ωB97M-V without VV10//ωB97X-D3(BJ) predicts that gaseous SiO(OH)2 (name: dihydroxooxosilicon) has a dipole moment of 2.00 D.
PBE0-D3(BJ) predicts that gaseous LaCl2(NH2) has a dipole moment of 3.12 D, an ε_HOMO of -7.70 eV, a calculated energy difference between the LUMO and the HOMO of 5.68 eV, a zero-point correction of 67.0 kJ mol⁻¹, a molar entropy under standard conditions of pressure, 298 K of 367 J/(mol K) and a harmonic wavenumber of the most intense infrared absorption of 528 cm-1.